First-principles data

Cr_W (site 2 of 4) in S4 Se3 Te1 W4 (Pm) (25% Cr) was studied in rev-vdW-DF2, where its theoretical widest gap near the Fermi level equals 0.358 eV and its theoretical gap between filled and empty levels equals 0.358 eV.